First-principles data

crystal & symmetry & theory & average Bader charge of Sr [e] & average Bader charge of B [e] & average Bader charge of Se [e] \\
\hline
rhombohedral SrB2Se4 & R-3 & r²SCAN+rVV10 & 1.58 & 1.04 & -0.91 \\